First-principles data

We ran DFT (LDA) on the (100) surface of GeSc2Se2Te2 in Imm2 (8.4 Å film) and found that its computed smallest valence-to-conduction band gap at the same k-point is 0.541 eV.
We ran HSE06+D3(BJ) on InGa5As6(010) in No. 8 (film 18.6 angstroms in thickness) (remark: doubtful: the result may owe much to the strain of another method's geometry) and found that its computed smallest valence-to-conduction band gap at the same k-point is 1.236 eV.
When SrCaPCl(110) in No. 123 (film 6.1 angstroms in thickness) is calculated with hybrid DFT (HSE06), the computed smallest valence-to-conduction band gap at the same k-point is 2.024 eV.
We ran HSE03 on the (001) surface of rock-salt AgCl in Fm-3m (10.9 Å film) and found that its computed smallest valence-to-conduction band gap at the same k-point is 3.564 eV. As measured, bulk AgCl (Fm-3m) has a smallest direct gap of 5.15 eV (single crystal, direct transition at zone centre).